Computed values

crystal  case  theory  remark  result
film of hexagonal BN(0001) on ScAuSn(110)  -  r2SCAN+rVV10 with HSE06 band edges  -  valence band offset of the film with respect to the substrate -3.25 eV; conduction band offset of the film with respect to the substrate 2.12 eV
Si in place of Ge at the interface of NiGe(010) on Ge(001)  1.55×10¹⁴ per cm²  r²SCAN  an idealized interface; this method failed its lab check  relative energy (Ge site in bulk-like NiGe vs. main interface site) 0.01 eV
AlN/In0.0625Al0.8125Ga0.125N on AlN(10−10)  -  HSE06 with spin–orbit coupling  -  conduction band offset of the second layer with respect to the first layer -0.584 eV; calculated band gap E_g of the first layer 5.635 eV; calculated band gap E_g of the second layer 4.777 eV
ScAs(100)/BaI2(100)  -  r2SCAN+rVV10  this method failed a lab check: work of separation  work of separation (WoS) 0.34 J m⁻²
Al4CO4(010)/hexagonal MoS2(0001)  -  r2SCAN+rVV10  -  work of separation (WoS) 0.25 J m⁻²; minimum distance across the interface d_min 2.94 Å; interface dipole potential -0.21 eV
Fm-3m Ir2P(111) on R-3m YOF(0001)  -  r2SCAN+rVV10  -  minimum distance across the interface d_min 2.53 Å; interface dipole potential 0.95 eV
AgNbO3/AgTaO3 heterojunction, (001) orientation, at the in-plane lattice constant of SrTiO3  -  a dielectric-dependent hybrid with spin–orbit coupling  -  valence band offset of the first layer with respect to the second layer 0.315 eV; calculated band gap E_g of the first layer 2.178 eV; calculated band gap E_g of the second layer 3.285 eV
crystalline Mo3Ta on amorphous Al2O3 with 4.5 O/nm² between them  -  r²SCAN  a learned potential made the glass; this method failed its lab check  effective work function (EWF) 4.511 eV